Simulation summary

- AlGe2Se6 (C222): r2SCAN+rVV10 net magnetization 0.0 Bohr magnetons per atom
- NH4Mo6S12·3NH3 (010) surface (Pm): r2SCAN+rVV10 surface energy γ 0.2 J/m²
- Al5O6(AsO4) (P-1): DFT (r2SCAN) enthalpy of formation -2.9 eV per atom
- Ga2(SeO4)3 (gallium(III) selenate) (R-3): DFT (r2SCAN) crystallographic density Dx 4.08 g/cc, energy relative to competing phases -18 meV per atom, E_coh 3.82 eV per atom; vs expt.: density 4.1 g/cm³ (rhombohedral, powder)
- KFe12Sn3Sb3 (P-62m): DFT (r2SCAN) B0 65 GPa
- KNOF2 (Pnma): r2SCANh calculated min. direct gap 4.81 eV, crystallographic density Dx 2.28 g/cc, energy relative to competing phases 0 meV per atom
- SnGe8As (P-3m1): r2SCAN+rVV10 crystallographic density Dx 5.41 g/cc, energy relative to competing phases 23 meV per atom, E_coh 3.90 eV per atom, density of states at the Fermi level 0.06 per eV per atom
- Al2SeS (R3m), (0001) surface: DFT (r2SCAN) surface energy γ 0.0 J/m²
- Zn4Be12Se15 (I-43m), neutral vacant Zn site (Va_Zn): r2SCAN+rVV10 M_tot(with vacancy) − M_tot(pristine) 0.00 Bohr magnetons
- MgInGaS4 (P4122): hybrid DFT (HSE06) calculated band gap 2.1 eV
- Cr3VO6 (10-14) surface (R-3): r2SCAN+U surface energy γ 1.6 J/m²
- GdSnI8O23Cl (P1): r2SCAN+rVV10 volume per atom 16 A^3/atom
- Cs7NaPt4Br8Cl16 (Cmm2): HSEsol calculated band gap 2.8 eV
- Co2AlB2 (Pmmm): DFT (r2SCAN) crystallographic density Dx 6.21 g/cc, energy relative to competing phases 126 meV per atom, E_coh 5.29 eV per atom, density of states at the Fermi level 0.36 per eV per atom
- Ba4La8Fe8O29 (P2): r2SCAN+U (remark: the magnetic order is undecided) net magnetization 0.0 Bohr magnetons per atom
- Li2Ba6NF11 (P-3m1): DFT (r2SCAN) volume per atom 19 A^3/atom